Calculated properties

[GGA-PBEsol] HgF2 (space group Fm-3m) (remark: doubtful): calculated band gap = 0.77 eV
[PBE0] MgHgSeTe (space group R3m): calculated band gap = 1.53 eV
[GFN1-xTB (tight binding)] TiSi5C6 (space group P3m1): calculated band gap = 0.42 eV
[GGA-PBE] Sc2GaBN4 (space group Pm), at the lattice parameters of GaAl2BN4: calculated band gap = 2.48 eV
[r²SCAN] GeSiO4 (space group P2_1), at the lattice parameters of SnSiO4: calculated band gap = 4.88 eV
[HSE06@PBE] Si2GeO6 (space group C222): calculated band gap = 6.66 eV
[PBE0@PBE] As2SiO5 (space group Cmc2_1): calculated band gap = 5.36 eV
[revPBE] ZrHfS4, atomically thin sheet: calculated band gap = 1.14 eV
[revPBE+D3(BJ)] HgSiN2 (space group Pna21), at 2.5 GPa: calculated band gap = 0.78 eV
[GW (G0W0@PBEsol)] Na3NbSe4 (space group I-43m): calculated band gap = 2.42 eV
[HSE] InY3N4 (space group R-3m): calculated band gap = 1.93 eV
[HSE] MgSrS2 (space group P4/mmm): calculated band gap = 2.52 eV